Simulation summary

## CsK4H5 (C2/m)
GGA-PBEsol results
B_0: 13 GPa

## NiAs-type niobium monosulfide, (10-10) plane strained biaxially by +1.5%
LDA results
min. optical phonon freq. at Γ (imag. as negative): 139.4 cm⁻¹

## CuPd2 (I4/mmm)
GGA-PBEsol results
B_0: 191 GPa

## TiNiCuAl (F-43m)
HSE12s results
remark: without LO-TO splitting
maximum zone-center phonon frequency (no LO-TO splitting): 311 cm⁻¹

## MoPt3 (Pmmn), (100) plane strained biaxially by +0.8%
GGA-PBEsol results
DOS near E_F (about ±0.2 eV): 0.734 states/eV per atom
strain energy: 3.246 meV atom⁻¹
average of the two in-plane principal stresses (tension taken as positive): 4.138 GPa

## Nb3C2 (P4/mbm)
optB88-vdW results
remark: doubtful: it includes the strain energy of another functional's geometry
heat of formation: -0.25 eV/atom

## Na2SnTeO6 (R3), -1% axial strain in the [0001] direction
r²SCAN results
min. optical phonon freq. at Γ (imag. as negative): 146.9 cm⁻¹
mean high-frequency relative permittivity: 3.110
direction-averaged n(0): 1.764
birefringence (n_e − n_o): -0.199

## TaNbZnNi (P4mm)
LDA results
DOS near E_F (about ±0.2 eV): 0.841 states/eV per atom
avg. Fermi velocity v_F: 3.476 10⁵ m/s

## Mg2CdZnO4 (I-42m), (001) plane strained biaxially by +2.4%, remaining dimensions unchanged
AM05 results
strain energy: 10.77 meV atom⁻¹
average of the two in-plane principal stresses (tension taken as positive): 5.345 GPa

## AlB2-type titanium diboride (P6/mmm)
HSE results
DOS near E_F (about ±0.4 eV): 0.117 states/eV per atom

## Ga5Al3N6As2 (P3m1)
MACE-MPA-0 (machine-learned potential) results
B_0: 109 GPa

## Sr2CaAu (Amm2)
r2SCAN+SOC results
volume: 39.9 Å3/atom

## MgZn2Se3 (Pmn2_1)
PET-MAD-S 1.6 (machine-learned potential) results
volume: 23.9 Å3/atom

## Cu2GaAlSeS3 (P1)
GAM results
average electron effective mass: 0.21 m_0

## La2CdO2 (I4/mmm)
PET-OMat-S (machine-learned potential) results
min. optical phonon freq. at Γ (imag. as negative): 69.54 cm⁻¹

## SnSiGe3O9 (C2)
r²SCAN results
static dielectric constant: 17.2